First-principles data

formula & space group & system & method & remark & result \\
\hline
GaP & - & Ga-site Re & HSE06 & - & FWHM at 300 K of the luminescence from hole capture by a centre of charge -1 0.29 eV \\
paratellurite (TeO$_2$) & - & Te-site Pt & DD-RSH-CAM & - & luminescence band width at 300 K for capture of an electron by the defect with charge -1 0.72 eV \\
cubic GaAl$_3$P$_4$ & P$\bar{4}$3m & Ga-site Pt, an ordered alloy & DD-RSH-CAM & - & FWHM at 300 K of the luminescence from hole capture by a centre of charge -1 0.30 eV \\
MgZn7Se8 & F-43m & Pb on Mg's site, an ordered alloy & DD-RSH-CAM & - & luminescence band width at 300 K for capture of an electron by the defect with charge +1 0.33 eV \\
B-Nb2O5 & C2/c & La on Nb's site & HSE06 & a charge may not be stable & luminescence band width at 300 K for capture of an electron by the defect with charge +1 0.83 eV \\
monoclinic ScAl$_7$N$_8$ & Cm & Al-site Mn, an ordered alloy, on the 2a site with 4 N neighbours at a mean 1.91 Å & DD-RSH-CAM & this method missed its lab check on levels & luminescence band width at 300 K for capture of an electron by the defect with charge 0 0.68 eV \\
cubic Al$_8$SbAs$_7$ & F$\bar{4}$3m & As-site Sn, an ordered alloy, on the 24g site with 4 Al neighbours at a mean 2.47 Å & HSE06 & not checked against measurements & luminescence band width at 300 K for capture of an electron by the defect with charge 0 0.31 eV \\
monoclinic GaAl$_7$N$_8$ & Cm & Ga-site Ir, an ordered alloy & HSE06 & - & luminescence band width at 300 K for capture of an electron by the defect with charge +1 0.61 eV \\
monoclinic Al$_7$BN$_8$ & Cm & Mo interstitial defect, an ordered alloy & HSE06 & a lower state may be missing; this method missed its lab check on levels & luminescence band width at 300 K for capture of an electron by the defect with charge +1 0.69 eV \\
cubic Ga$_3$AlP$_4$ & P$\bar{4}$3m & Al-site Na, an ordered alloy & DD-RSH-CAM & - & luminescence band width at 300 K for capture of an electron by the defect with charge -1 0.31 eV \\
tetragonal MgZnSe$_2$ & P$\bar{4}$m2 & Se-site Sb, an ordered alloy & DD-RSH-CAM & this method missed its lab check on levels & FWHM at 300 K of the luminescence from hole capture by a centre of charge -1 0.39 eV \\
zinc-blende ZnS & - & Zn-site Ir & DD-RSH-CAM & - & luminescence band width at 300 K for capture of an electron by the defect with charge +1 0.38 eV \\
HfZrO4 & P21 & K on Zr's site, an ordered alloy & HSE06 & a charge may not be stable & luminescence band width at 300 K for capture of an electron by the defect with charge -2 0.83 eV \\
InAl3As4 & P-43m & Ta on In's site, an ordered alloy & HSE06 & - & luminescence band width at 300 K for capture of an electron by the defect with charge +1 0.20 eV \\
rutile MgF2 & P42/mnm & C on Mg's site & DD-RSH-CAM & - & FWHM at 300 K of the luminescence from hole capture by a centre of charge +1 1.54 eV \\
α-MoO$_3$ & - & Ar interstitial defect & HSE06 & a lower state may be missing; the carriers may be the host's own; a less sure level; a charge may not be stable; this method missed its lab check on levels & FWHM at 300 K of the luminescence from hole capture by a centre of charge -1 0.67 eV \\
GaSb & - & Ga-site Ir & DD-RSH-CAM & an unsure finite-size correction & FWHM at 300 K of the luminescence from hole capture by a centre of charge -1 0.21 eV \\
triclinic Ge$_4$SeS$_3$ & P$\bar{1}$ & Ge-site Ir, an ordered alloy, on the 2i site with 2 S + 1 Se neighbours at a mean 2.48 Å & DD-RSH-CAM & a charge may not be stable & FWHM at 300 K of the luminescence from hole capture by a centre of charge -1 0.31 eV \\
cristobalite-like GeSe$_2$ & I$\bar{4}$2d & Fe interstitial defect & HSE06 & a lower state may be missing; this method missed its lab check on levels & luminescence band width at 300 K for capture of an electron by the defect with charge +2 0.23 eV \\
cubic MgZn$_3$Se$_4$ & P$\bar{4}$3m & Mg-site Ru, an ordered alloy & DD-RSH-CAM & - & FWHM at 300 K of the luminescence from hole capture by a centre of charge -1 0.25 eV \\
rhombohedral AlF$_3$ & - & Al-site vanadium & HSE06 & this method missed its lab check on levels & luminescence band width at 300 K for capture of an electron by the defect with charge +1 0.93 eV \\
normal spinel MgAl$_2$O$_4$ & - & Mg-site P & HSE06 & a charge may not be stable & FWHM at 300 K of the luminescence from hole capture by a centre of charge 0 0.97 eV \\
AlSb & - & Al-site Pt & DD-RSH-CAM & - & luminescence band width at 300 K for capture of an electron by the defect with charge 0 0.24 eV \\
hafnon (HfSiO$_4$) & - & Hf-site Cd & DD-RSH-CAM & a charge may not be stable & luminescence band width at 300 K for capture of an electron by the defect with charge -1 0.83 eV \\